{"formula": "near-interfacial O_i defect in an a-La2O3/a-SiO2 stack", "case": "layer: amorphous La2O3, distance from interface 1: 3.3 Å, bonded atoms: 3 La + 1 O (charge 0), 4 La (charge -2)", "xc": "HSE", "remark": "one site in one model; shallow levels aren't counted; the defect moves or rebonds away from this site", "most stable defect charge state with the Fermi energy at the amorphous La2O3 valence-band edge [e]": 0.00, "q at EF = E_CBM of amorphous La2O3 [e]": -2}